DFT results

## HfZrSnS3Se3 (Cm), on the lattice of HfZrTiS3Se3
r²SCAN+D3(BJ) results
photon energy at which the absorption coefficient reaches 10 μm⁻¹: 1.678 eV
R at 589 nm: 36.89 %
refractive index at 589 nm: 3.732
refractive index at 193 nm: 2.297
imaginary part of the refractive index at 193 nm: 2.306

## orthorhombic CuSe3ThTl (Cmcm)
DFT-r2SCAN results
photon energy at which the absorption coefficient reaches 10 μm⁻¹: 2.719 eV
R at 589 nm: 28.03 %
refractive index at 589 nm: 3.250
imaginary part of the refractive index at 589 nm: 0.014
refractive index at 193 nm: 1.692
imaginary part of the refractive index at 193 nm: 2.011

## orthorhombic Hg3S2Se2Zn (Cmm2)
MS2 results
photon energy at which the absorption coefficient reaches 10 μm⁻¹: 1.857 eV
R at 589 nm: 29.58 %
refractive index at 589 nm: 3.235
imaginary part of the refractive index at 589 nm: 0.663
refractive index at 193 nm: 2.062
imaginary part of the refractive index at 193 nm: 1.443

## orthorhombic Ag2HgS2SnTe2 (Aem2)
DFT-r2SCAN results
photon energy at which the absorption coefficient reaches 10 μm⁻¹: 1.451 eV
R at 589 nm: 27.03 %
refractive index at 589 nm: 2.810
imaginary part of the refractive index at 589 nm: 0.942
refractive index at 193 nm: 1.643
imaginary part of the refractive index at 193 nm: 1.827

## monoclinic AgInOS (P21/c)
DFT-HSE06 results
photon energy at which the absorption coefficient reaches 10 μm⁻¹: 2.859 eV
R at 589 nm: 21.05 %
refractive index at 589 nm: 2.648
imaginary part of the refractive index at 589 nm: 0.328
refractive index at 193 nm: 2.027
imaginary part of the refractive index at 193 nm: 1.606

## 2H-Se2W (P63/mmc), [1-100], [11-20] shear strain component = +1.12%
mTASK results
photon energy at which the absorption coefficient reaches 10 μm⁻¹: 1.856 eV
R at 589 nm: 33.37 %
refractive index at 589 nm: 3.656
imaginary part of the refractive index at 589 nm: 0.518
refractive index at 193 nm: 2.418
imaginary part of the refractive index at 193 nm: 2.320
expt.: unstrained Se2W (P63/mmc): refractive index 4.5

## rhombohedral Cl3Ge (R-3), 4 GPa
r²SCAN+D3(BJ) results
photon energy at which the absorption coefficient reaches 10 μm⁻¹: 4.102 eV
R at 589 nm: 11.38 %
refractive index at 589 nm: 2.018
imaginary part of the refractive index at 589 nm: 0.000
refractive index at 193 nm: 2.008
imaginary part of the refractive index at 193 nm: 0.903

## rhombohedral F6RbTa (R-3m)
DFT-r2SCAN results
photon energy at which the absorption coefficient reaches 10 μm⁻¹: 7.157 eV
R at 589 nm: 4.170 %
refractive index at 589 nm: 1.513
imaginary part of the refractive index at 589 nm: 0.000
refractive index at 193 nm: 1.809
imaginary part of the refractive index at 193 nm: 0.000

## monoclinic K2MgSe3SiTe (Cm)
r²SCANh results
photon energy at which the absorption coefficient reaches 10 μm⁻¹: 3.986 eV
R at 589 nm: 17.37 %
refractive index at 589 nm: 2.429
imaginary part of the refractive index at 589 nm: 0.000
refractive index at 193 nm: 2.397
imaginary part of the refractive index at 193 nm: 1.835

## PbB2O4 (Cccm)
DFT-HSE06 results
photon energy at which the absorption coefficient reaches 10 μm⁻¹: 4.418 eV
R at 589 nm: 10.11 %
refractive index at 589 nm: 1.932
imaginary part of the refractive index at 589 nm: 0.000
refractive index at 193 nm: 2.180
imaginary part of the refractive index at 193 nm: 0.306

## CsSrBi (P4/nmm), at 1 GPa
DFT-HSE06 results
photon energy at which the absorption coefficient reaches 10 μm⁻¹: 2.339 eV
R at 589 nm: 26.91 %
refractive index at 589 nm: 3.144
imaginary part of the refractive index at 589 nm: 0.182
refractive index at 193 nm: 1.110
imaginary part of the refractive index at 193 nm: 1.195

## cubic Br6NaV (F-43m)
HSEsol results
photon energy at which the absorption coefficient reaches 10 μm⁻¹: 1.596 eV
R at 589 nm: 50.00 %
refractive index at 589 nm: 1.622
imaginary part of the refractive index at 589 nm: 2.470
refractive index at 193 nm: 1.076
imaginary part of the refractive index at 193 nm: 0.803

## orthorhombic PbS (Cmcm)
mBJ results
photon energy at which the absorption coefficient reaches 10 μm⁻¹: 2.306 eV
R at 589 nm: 36.26 %
refractive index at 589 nm: 4.018
refractive index at 193 nm: 1.148
imaginary part of the refractive index at 193 nm: 1.946
expt.: PbS (Fm-3m): refractive index 4 (at 1000 nm)

## orthorhombic Ba2BiO9Pb2Sc (Cmmm)
DFT-r2SCAN results
photon energy at which the absorption coefficient reaches 10 μm⁻¹: 2.644 eV
R at 589 nm: 23.02 %
refractive index at 589 nm: 2.834
imaginary part of the refractive index at 589 nm: 0.166
refractive index at 193 nm: 2.029
imaginary part of the refractive index at 193 nm: 0.942

## rhombohedral Al2Ga3P4Sb (R3m), -1.5% equibiaxial strain in (11-20)
DFT-r2SCAN results
photon energy at which the absorption coefficient reaches 10 μm⁻¹: 2.667 eV
R at 589 nm: 31.43 %
refractive index at 589 nm: 3.550
imaginary part of the refractive index at 589 nm: 0.072
refractive index at 193 nm: 1.522
imaginary part of the refractive index at 193 nm: 2.811

## monoclinic CdLi4N2 (C2/m), -1.2% equibiaxial strain in (0001)
DFT-HSE06 results
photon energy at which the absorption coefficient reaches 10 μm⁻¹: 2.856 eV
R at 589 nm: 21.68 %
refractive index at 589 nm: 2.743
refractive index at 193 nm: 1.675
imaginary part of the refractive index at 193 nm: 1.394

## rhombohedral Bi2CaO6Ti (R3)
DFT-PBEsol results
photon energy at which the absorption coefficient reaches 10 μm⁻¹: 2.965 eV
R at 589 nm: 23.27 %
refractive index at 589 nm: 2.864
imaginary part of the refractive index at 589 nm: 0.000
refractive index at 193 nm: 1.933
imaginary part of the refractive index at 193 nm: 1.964

## rhombohedral Ba3O8V2 (R-3m), under uniaxial strain of +1% in the [1-100] direction
DD-RSH-CAM results
photon energy at which the absorption coefficient reaches 10 μm⁻¹: 7.228 eV
R at 589 nm: 9.049 %
refractive index at 589 nm: 1.861
imaginary part of the refractive index at 589 nm: 0.000
refractive index at 193 nm: 2.233
imaginary part of the refractive index at 193 nm: 0.000

## orthorhombic Ag2CdCs2MgS4 (C222), with the lattice vectors of Cs2MgZnAg2S4
DFT-HSE06 results
photon energy at which the absorption coefficient reaches 10 μm⁻¹: 4.107 eV
R at 589 nm: 13.42 %
refractive index at 589 nm: 2.156
imaginary part of the refractive index at 589 nm: 0.000
refractive index at 193 nm: 2.050
imaginary part of the refractive index at 193 nm: 1.413

## orthorhombic SeTe7Zn8 (Pmm2)
BEEF-vdW results
photon energy at which the absorption coefficient reaches 10 μm⁻¹: 2.416 eV
R at 589 nm: 30.52 %
refractive index at 589 nm: 3.449
refractive index at 193 nm: 1.457

## trigonal CSi (P3m1), under uniaxial strain of +1% in the [1-100] direction
DFT-HSE06 results
photon energy at which the absorption coefficient reaches 10 μm⁻¹: 5.712 eV
R at 589 nm: 18.46 %
refractive index at 589 nm: 2.507
imaginary part of the refractive index at 589 nm: 0.000
refractive index at 193 nm: 3.633
imaginary part of the refractive index at 193 nm: 0.537
expt.: unstrained CSi (6H, P63mc): refractive index 2.58

## trigonal Cl6Mg2Pb (P-31m)
DFT-HSE06 results
photon energy at which the absorption coefficient reaches 10 μm⁻¹: 5.353 eV
R at 589 nm: 8.815 %
refractive index at 589 nm: 1.845
imaginary part of the refractive index at 589 nm: 0.000
refractive index at 193 nm: 2.336
imaginary part of the refractive index at 193 nm: 0.644

## cubic KNbO3 (Pm-3m), +3% [001] uniaxial strain, lateral dimensions fixed
rSCAN results
photon energy at which the absorption coefficient reaches 10 μm⁻¹: 2.720 eV
R at 589 nm: 20.91 %
refractive index at 589 nm: 2.685
imaginary part of the refractive index at 589 nm: 0.000
refractive index at 193 nm: 1.474
imaginary part of the refractive index at 193 nm: 0.602
expt.: unstrained KNbO3 (Amm2): refractive index 2.33 (at 633 nm)

## CaSnO3 (R-3)
DFT-HSE06 results
photon energy at which the absorption coefficient reaches 10 μm⁻¹: 5.343 eV
R at 589 nm: 8.827 %
refractive index at 589 nm: 1.845
imaginary part of the refractive index at 589 nm: 0.000
refractive index at 193 nm: 2.200
imaginary part of the refractive index at 193 nm: 0.332